{"formula": "Si dangling bond (backed by three N) near the interface of SiO2 on Si3N4 (model 2)", "case": "5.4 Å into the a-Si3N4 from interface 1", "xc": "HSE06", "remark": "one site in one model; a metastable level; the defect moves or rebonds away from this site; this method missed its lab check", "(0/-1) charge transition level above the a-Si3N4 VBM [eV]": 1.30}